* Sr2Bi2O2Te3 (C2/m): DD-r²SCANH calculated largest spacing between adjacent energy levels near the Fermi level 1.476 eV, calculated ε(lowest unoccupied) − ε(highest occupied) 1.476 eV
* In2SeS (P3m1), neutral Se vacancy (site 1 of 3), 36-atom cell: LDA calculated largest spacing between adjacent energy levels near the Fermi level 0.436 eV, calculated ε(lowest unoccupied) − ε(highest occupied) 0.436 eV
* AgBC₄N₄ (P4̄3m), phosphorus substitutional on nitrogen (PN), 1 in 16: vdW-DF-cx calculated largest spacing between adjacent energy levels near the Fermi level 3.648 eV, calculated ε(lowest unoccupied) − ε(highest occupied) 3.648 eV
* Al₆NP₄As (Pm), antimony substitutional on phosphorus (SbP) (site 4 of 4), 1 in 8: HSE calculated largest spacing between adjacent energy levels near the Fermi level 0.379 eV, calculated ε(lowest unoccupied) − ε(highest occupied) 0.379 eV